According to r²SCAN+U, KPuMo2O8 (P-3m1) has a net magnetic moment μ of 0.4 μ_B/atom. According to r²SCAN+U, RaMnO3 (P63/mmc) has a net magnetic moment μ of 0.0 μ_B/atom.